Simulation summary

RbLuRuH6 (space group F-43m)
functional: DFT-r2SCAN
remark: doubtful
orientationally averaged effective hole mass (harmonic average): 4.418 m₀

Ir3Rh (space group Pm-3m)
functional: DFT-HSE06
volume: 13.8 Å³ per atom

Ba4AsTe2I (space group I4/mmm)
functional: MS-PBEl
orientationally averaged effective hole mass (harmonic average): 0.603 m₀

La2OS2 (space group P4/nmm)
functional: DFT (LDA)
lowest zone-center optical phonon frequency (negative if imaginary): -25.51 cm-1

Ti3Pb (space group Cmcm)
functional: DFT-r2SCAN
near-Fermi-level density of states (DOS, window half-width ≈ 0.4 eV): 1.125 states/eV per atom
highest Γ-point phonon frequency of the simulation cell: 272.1 cm-1

LaAu2AgAl2 (space group P-3m1)
functional: HISS
calculated electronic band gap: 0.00 eV

Pt8NiPd (space group P4/m), (001) biaxial strain, ε∥ = +1.6%, ε⊥ = 0
functional: DFT-HSE06
total magnetic moment per atom: 0.56 Bohr magnetons per atom

Sr3VBiO8 (space group R3m)
functional: DFT-HSE06
volume: 15.6 Å³ per atom

Ta2W (space group P4/nmm)
functional: DFT-PBEsol
volume: 16.9 Å³ per atom

Ti2AlN MAX phase
functional: DFT-PBEsol
volume: 12.9 Å³ per atom

Ba2ZrPdO6 (space group Fm-3m)
functional: PET-OMat-S+D3(BJ) (machine-learned potential)
lowest zone-center optical phonon frequency (negative if imaginary): 111.7 cm-1
mean phonon thermal conductivity κph at a temperature of 300 K: 7.221 W m-1 K-1
orientation-averaged phonon thermal conductivity at 300 K for isotopically pure material: 7.297 W m-1 K-1

LaAl4AgS8 (space group R3m)
functional: PET-OMat-S (machine-learned potential)
lowest zone-center optical phonon frequency (negative if imaginary): 30.56 cm-1

Sc2SbSe (space group P4/mmm)
functional: DFT-HSE06
elastic tensor component C13: 27.62 GPa
elastic tensor component C33: 182.1 GPa
elastic tensor component C44: 35.87 GPa
Poisson's ratio νH in the Hill approximation: 0.243
longitudinal wave velocity of the polycrystalline aggregate: 5.228 km s⁻¹
polycrystalline shear wave velocity: 3.044 km s⁻¹

Ba2ZnO2BrCl (space group Cm)
functional: DFT-HSE06
volume: 24.5 Å³ per atom

HfTi4NbN6 (space group P4/mmm)
functional: mBEEF
remark: doubtful: it includes the strain energy of another functional's geometry
formation energy from the elements: -1.67 eV atom⁻¹

MgYIr2Ga2 (space group P-3m1), ε_biax = -2% in the (0001) plane
functional: DFT-PBEsol
remark: without LO-TO splitting
highest-frequency Γ mode without LO–TO splitting: 326 cm-1